DFT results

hydroxylated m-HfO2(-111) with terminal and bridging OH coverages of 2.3 and 2.3 nm⁻², N atom (in C9H23HfN3; bonded to 2 C and Hf, and to Hf of the surface; one of 2 alike) of the adsorbed product of the step O-Hf(NEtMe)3* + O → O-Hf(NEtMe)2(NMeCHMe)* + OH (earlier: Hf(NEtMe)4 binds at O-H and loses NEtMe as HNEtMe), adsorbed at a surface density of 0.76 × 10¹⁴ per cm²
functional: HSE06 ΔSCF on r2SCAN+rVV10 geometries
remark: not checked against measurements; the product may have lower forms
core-level N 1s binding-energy shift (relative to N bonded to 2 C and Hf in gaseous Hf(NEtMe)4): 0.24 eV

bare β-Si3N4(0001), N atom (in C11H22HfN3; bonded to 2 C and Hf) of reacted HfCp(NMe2)3 (split into C11H22HfN3 (on N and Si) and H (on N)), coverage 0.67 per nm²
functional: r2SCAN ΔSCF on r2SCAN+rVV10 geometries
remark: not checked against measurements; the surface is metastable, as it has a lower form; other products may be lower
core-level N 1s binding-energy shift (relative to N bonded to 2 C and Hf in gaseous HfCp(NMe2)3, a mean over 3 such atoms): 1.04 eV
initial-state part of the N 1s shift (relative to N bonded to 2 C and Hf in gaseous HfCp(NMe2)3, a mean over 3 such atoms): 2.09 eV
final-state (screening) part of the N 1s shift (relative to N bonded to 2 C and Hf in gaseous HfCp(NMe2)3, a mean over 3 such atoms): -1.05 eV

low-cristobalite SiO2(101) with surface fluorine at an areal density of 4.9 nm⁻², N atom (bonded to 2 C and Zr; one of 3 alike) of intact adsorbed Zr(NMe2)4, adsorbed at a surface density of 0.61 × 10¹⁴ per cm²
functional: r2SCAN ΔSCF on r2SCAN+rVV10 geometries
remark: not checked against measurements; at best metastable, as a reacted form is lower
core-level N 1s binding-energy shift (relative to N bonded to 2 C and Zr in gaseous Zr(NMe2)4): 0.69 eV
initial-state part of the N 1s shift (relative to N bonded to 2 C and Zr in gaseous Zr(NMe2)4): 1.24 eV
final-state (screening) part of the N 1s shift (relative to N bonded to 2 C and Zr in gaseous Zr(NMe2)4): -0.55 eV

GaN(10-10), with one NH2 on each top Ga and one H on each top N, N atom (in CH5GaN; bonded to 2 H and Ga; accepting 2 H bonds from N) of the adsorbed product of the step N-GaMe2* + NH3 → N-GaMe(NH2)* + CH4 (earlier: GaMe3 binds at N-H and loses Me as CH4), coverage 1.01 per nm²
functional: HSE06 ΔSCF on r2SCAN+rVV10 geometries
remark: not checked against measurements; the product may have lower forms
core-level N 1s binding-energy shift (relative to N bonded to 3 H in gaseous NH3): -3.44 eV

Si3N4/Al0.25Ga0.75N structure with polar interfaces, N atom (bonded to 2 Si at 1.64 to 1.66 Å with an angle of 152°; 0.0 Å from the defect's centre; 3.5 Å into the amorphous Si3N4 from the interface at the N face (000-1) of Al0.25Ga0.75N) at an N dangling bond (backed by two Si) (charge -1; 3.5 Å into the amorphous Si3N4 from the interface at the N face (000-1) of Al0.25Ga0.75N) in a stack
functional: PBEsol ΔSCF on HSE06 geometries
remark: atoms' shifts narrowly missed their lab check; one small model of the interface; includes this model's interface dipole
core-level N 1s binding-energy shift (relative to the mean line inside the Al0.25Ga0.75N without the defect): -2.04 eV
initial-state part of the N 1s shift (relative to the mean line inside the Al0.25Ga0.75N without the defect): -2.42 eV
final-state (screening) part of the N 1s shift (relative to the mean line inside the Al0.25Ga0.75N without the defect): 0.38 eV

a-InGaZnO4 functionalized with OH at 6.9 groups/nm², N atom (in C4H12HfN2; bonded to 2 C and Hf) of the adsorbed product of the step O-H* + O-Hf(NMe2)3* → (O)2Hf(NMe2)2* + HNMe2 (earlier: Hf(NMe2)4 binds at O-H and loses NMe2 as HNMe2), adsorbed at a surface density of 0.86 × 10¹⁴ per cm²
functional: r2SCAN ΔSCF on r2SCAN+rVV10 geometries
remark: not checked against measurements; one small patch, and a learned potential made the glass; the surface is metastable, as it has a lower form; the product may have lower forms
core-level N 1s binding-energy shift (relative to N bonded to 2 C and Hf in gaseous Hf(NMe2)4): -0.70 eV
initial-state part of the N 1s shift (relative to N bonded to 2 C and Hf in gaseous Hf(NMe2)4): 0.13 eV
final-state (screening) part of the N 1s shift (relative to N bonded to 2 C and Hf in gaseous Hf(NMe2)4): -0.83 eV

hydroxylated α-Al2O3(0001), with 15.3 bridging OH per nm², N atom (in a molecule with no bond to the surface; bonded to 3 C; one of 2 alike) of intact adsorbed 1,3-dimethylimidazol-2-ylidene, coverage 0.73 per nm²
functional: PBEsol ΔSCF on r2SCAN+rVV10 geometries
remark: not checked against measurements
core-level N 1s binding-energy shift (relative to N bonded to 3 C in gaseous IMe): -0.30 eV

Ge(100)-(2×1), with one H on each dimer atom, N atom (in C6H14N; bonded to 2 C, and to Ge of the surface) of the adsorbed product of the step Ge-H* + SiH3(NiPr2) → Ge-NiPr2* + SiH4, coverage 0.78 per nm²
functional: r2SCAN ΔSCF on r2SCAN+rVV10 geometries
remark: not checked against measurements; the product may have lower forms
core-level N 1s binding-energy shift (relative to N bonded to 2 C and Si in gaseous SiH3(NiPr2)): -1.58 eV
initial-state part of the N 1s shift (relative to N bonded to 2 C and Si in gaseous SiH3(NiPr2)): 0.56 eV
final-state (screening) part of the N 1s shift (relative to N bonded to 2 C and Si in gaseous SiH3(NiPr2)): -2.14 eV

aluminium nitride, Ge-Sc pair (GeAl–ScAl), charge -1, atom: N with 3 Al at 1.89 to 1.90 Å and 1 Ge at 1.99 Å, 2.0 Å from the defect
functional: HSE06 ΔSCF on r2SCAN geometries
remark: such values missed their lab check
core-level N 1s binding-energy shift (relative to the perfect crystal): -0.27 eV

Si3N4 on the polar faces of GaN, N atom (bonded to 1 N at 1.52 Å, 2 Si at 1.90 to 1.92 Å and 1 Ga at 2.14 Å; 0.0 Å from the defect's centre; 1.4 Å into the amorphous Si3N4 from the interface at the Ga face (0001) of GaN) at an N dangling bond (backed by two Si and one Ga) (charge +1; 1.4 Å into the amorphous Si3N4 from the interface at the Ga face (0001) of GaN) in a stack
functional: PBEsol ΔSCF on HSE06 geometries
remark: atoms' shifts narrowly missed their lab check; one small model of the interface; includes this model's interface dipole
core-level N 1s binding-energy shift (relative to the mean line inside the GaN without the defect): 2.47 eV
initial-state part of the N 1s shift (relative to the mean line inside the GaN without the defect): 2.16 eV
final-state (screening) part of the N 1s shift (relative to the mean line inside the GaN without the defect): 0.31 eV

Al2SiO5-on-GaN heterostructure with (0001) substrate orientation, N atom (bonded to 1 H at 1.01 Å and 3 Ga at 1.95 to 1.96 Å; bonded to the added H; 6.4 Å into the GaN from the interface at the N face (000-1) of GaN) at interstitial H (charge +1; 5.4 Å into the GaN from the interface at the N face (000-1) of GaN) in a stack
functional: PBEsol ΔSCF on HSE06 geometries
remark: atoms' shifts narrowly missed their lab check; one small model of the interface
core-level N 1s binding-energy shift (relative to the mean line inside the GaN without the defect): 1.14 eV
initial-state part of the N 1s shift (relative to the mean line inside the GaN without the defect): 0.76 eV
final-state (screening) part of the N 1s shift (relative to the mean line inside the GaN without the defect): 0.38 eV

bare Cu(111) surface, N atom (bonded to O and Co, and to 2 Cu of the surface) of intact adsorbed Co(CO)3(NO), adsorbed at a surface density of 1.14 × 10¹⁴ per cm²
functional: RPBE ΔSCF on r2SCAN+rVV10 geometries
remark: not checked against measurements
core-level N 1s binding-energy shift (relative to N bonded to O and Co in gaseous Co(CO)3(NO), after adding the adsorbate-free surface's work function): -5.15 eV

h-BN [P63/mmc], Si on B's site next to a vacancy of B, at the measured lattice, charge 0, atom: N with 2 N at 1.40 to 1.46 Å and 1 Si at 1.85 Å, part of the defect
functional: HSE06 ΔSCF on r2SCAN geometries
remark: such values missed their lab check
core-level N 1s binding-energy shift (relative to the perfect crystal): 1.84 eV

SiO2/GaN structure with polar interfaces, N atom (bonded to 1 Si at 1.77 Å and 3 Ga at 1.93 to 2.00 Å; bonded to the added Si; 1.6 Å into the GaN from the interface at the Ga face (0001) of GaN) at a Ga dangling bond (backed by three N) with Si in place of the Ga (charge +1; spin moment 1 μB; 0.9 Å into the GaN from the interface at the Ga face (0001) of GaN) in a stack
functional: r2SCAN ΔSCF on HSE06 geometries
remark: atoms' shifts narrowly missed their lab check; one small model of the interface; the mean of any spin-split line
core-level N 1s binding-energy shift (relative to the same atom without the defect): 1.12 eV